wurtzite CdSe (P63mc), Nb substituting for Cd, 12.5% Nb by DSH (remark: doubtful: the moment doesn't fit the electron count, so bands are partly filled on this k-mesh) -> theoretical max. energy gap near E$_{F}$ 0.898 eV, theoretical highest occupied to lowest unoccupied eigenvalue gap 0.000 eV, total magnetization of the cell 2.75 Bohr magnetons, maximum local spin moment 1.885 Bohr magnetons; vs experimental value: undoped CdSe (P63mc): band gap = 1.75 eV (298 K)
uranyl difluoride (UO$_{2}$F$_{2}$) (R-3m, no. 166), atomically thin sheet, 3L by DFT (r2SCAN) -> CBM depth below vacuum 6.40 eV
CuCr$_{2}$V$_{6}$Ti$_{6}$ (Fmmm, no. 69) by MACE-MPA-0 (machine-learned potential) -> V/N 14.2 Å³/atom
Ga$_{4}$In$_{2}$Te$_{3}$S$_{3}$, antimony-for-tellurium substitution (next to 1 Ga and 2 In) in a sheet, Sb doping level: 16.7% by r2SCAN+D3(BJ) (remark: doubtful) -> total magnetization of the cell 0.333 Bohr magnetons, maximum local spin moment 0.046 Bohr magnetons
thortveitite-type indium germanate, cadmium-for-germanium substitution, site fraction 1/6 by DFT-PBEsol -> total magnetization of the cell 2 Bohr magnetons, maximum local spin moment 0.515 Bohr magnetons
CuAg (Cmmm, no. 65) by DFT-PBEsol -> V/N 14.1 Å³/atom
Co$_{3}$FeY$_{2}$ (P6$_{3}$/mmc, no. 194) by hybrid DFT (HSE06) (remark: doubtful: it includes the strain energy of another functional's geometry) -> formation energy per atom -0.02 eV/atom
InGeTe$_{3}$ (P-31m, no. 162), atomically thin sheet, 4L by DFT (LDA) -> CBM depth below vacuum 4.94 eV